DFT results

We ran HSE06 on the (100) surface of Bi2O2Se in C2/c (16.5 Å film) and found that its surface energy γ is 0.1 J/m^2.
We ran optB88-vdW on the (100) facet of LaNiRuGe2 in I-4m2 (6.1 Å film) and found that its DOS within ~0.2 eV of EF is 0.535 states/eV per atom.
We ran N12 on Sr2GeO4 in I4/mmm and found that its mean atomic volume is 13 Å3/atom.
We ran SG4 on the (10-10) facet of MgIn2 in P-62m (19.4 Å film) and found that its work function φ is 3.6 eV.
When a neutral S vacancy (site 1 of 3) in Ba3Nb2S7 in I4/mmm (24-atom cell) is calculated with r2SCAN+SOC (remark: doubtful: the average over energy may be far from the value at the Fermi level itself, and can even change the other way), the DOS within ~0.4 eV of EF is 0.465 states/eV per atom.
When Ti-site Hf in TiTa2Nb3C3 in R3 (1 in 4) is calculated with r2SCAN, the DOS within ~0.4 eV of EF is 0.504 states/eV per atom.
We ran PBEsol on the (100) facet of LaPdGa2Si in Imm2 (8.4 Å film) and found that its calculated bandgap is 0.0 eV.
We ran HSE06 on the (110) surface of La4YGa5 in P4/mmm (10.3 Å film) and found that its calculated bandgap is 0.0 eV.
We ran LDA on a neutral Cd vacancy (site 2 of 4) in MgCd2S3 in Cm (36-atom cell, from the pure elements) (remark: doubtful: it includes the strain energy of another functional's geometry) and found that its formation energy E_f is 4.5 eV.
When CoCu2Al2 in I4mm is calculated with vdW-DF2, the DOS within ~0.2 eV of EF is 0.424 states/eV per atom, the spin polarisation in the vicinity of the Fermi level is 11.49 % and the largest single-site spin moment (m_max) is 0.370 Bohr magnetons.
We ran PBEsol on the (110) facet of Nb2CrRu in P4/mmm (4.4 Å film) and found that its DOS within ~0.2 eV of EF is 1.151 states/eV per atom, its spin polarisation in the vicinity of the Fermi level is -11.09 % and its largest single-site spin moment (m_max) is 1.150 Bohr magnetons.
We ran LDA on Ca2HgI4 in R-3m and found that its bulk modulus is 16 GPa.